Calculated properties

Ti monomer at a close-packed step on Cu(100) by PBEsol (remark: the same calculation in r2SCAN+rVV10 missed its lab check on metal adatoms) → E_ads at the step foot (vs. free atom, negative = bound) -4.842 eV
Zr₃O (space group P6₃22), r2SCAN-optimized geometry by r²SCAN + spin-orbit coupling + Boltzmann transport with a constant mean free path (remark: not checked against measurements) → Δρ⊥/ρ0 (orbital, averaged over three axes, Bλ = 100 T·nm) 1.5 %, Δρ⊥/ρ0 (orbital, averaged over three axes, Bλ = 1000 T·nm) 30 %, three-axis-averaged longitudinal orbital magnetoresistance at Bλ = 100 T·nm 0.58 %, three-axis-averaged longitudinal orbital magnetoresistance at Bλ = 1000 T·nm 9.6 %